Calculated properties

1. B19 MoRh [Pmma]: time-dependent LDA TDDFT principal electron energy-loss peak position 27.2 eV
2. CaZrN$_{2}$ (calcium zirconium nitride) [R$\bar{3}$m]: PBEsol, Reuss's bound at 300 K Reuss lower bound on the bulk modulus at T = 300 K from GGA-PBEsol 167.7 GPa
3. UIr$_{3}$B$_{2}$ (uranium iridium boride) [P6/mmm]: r2SCAN+rVV10 largest principal value of ω$_{p}$ 5.75 eV, plasma frequency ratio (largest/intermediate) 2.0
4. intermetallic Mo$_{2}$CuBe$_{3}$ [Cmcm]: r²SCAN formation energy -0.23 eV atom⁻¹